| Formula | Symmetry | Method | Remark | Volume [Å³ per atom] |
|---|---|---|---|---|
| orthorhombic Sc3C | Immm | PBEsol | doubtful: it relaxed to a cell whose proportions differ from the given one's by over 8% | 19 |
| tetragonal CoNiAl2 | P4/mmm | PBEsol | - | 12 |